Simulation summary

formula, space group, theory, formation energy per atom [eV atom⁻¹]
Br6CaCs2Sc, R3m, r2SCAN+rVV10, -2.1
AsCu2Eu2Si, Pc, r²SCAN, -0.7
AsTa3W6, P4/nmm, r²SCAN, -0.2
CaNaSi4, I-4m2, r²SCAN, -0.1
Mn2O5Sr2, Amm2, r2SCAN+U, -2.5
NaLaNiRuO6, C2/c, r2SCAN+U, -2.0
O8RuV3, C2/m, r2SCAN+U, -2.1
Nb3Si4Zr2, Pnma, r²SCAN, -0.9
CoSeO3·H2O, P-1, r2SCAN+U, -1.1
CoO5PRh, C2/c, r²SCAN, -1.6
Cl6MgNi2, C2/m, r2SCAN+U, -1.4
Na2PdTe, P63/mmc, GGA-PBE, -0.6